compound	case	functional	remark	(+1/-1) charge transition level above the VBM of In0.5Ga0.5As [eV]
In vacancy close to the In0.5Ga0.5As(110)/Al2O3 interface	2.6 Å into In0.5Ga0.5As from interface 2, lower (110) face of In0.5Ga0.5As against Al2O3, site bonded to 4 As	TASK	one site in one model; one charge is only metastable; the defect moves or rebonds away from this site; includes a wider rearrangement of the stack; not converged with the cell's size; an unsure charge correction; the same calculation in HSE06 missed its lab check	-0.50